We ran r²SCAN+rVV10 on KNbV2O8 [C2/m] and found that its total magnetic moment per atom is 0.00 μB/atom.
When orthorhombic Na3Mn2NiP3 [Pmmn] is calculated with r²SCAN, the total magnetic moment per atom is 0.00 μB/atom.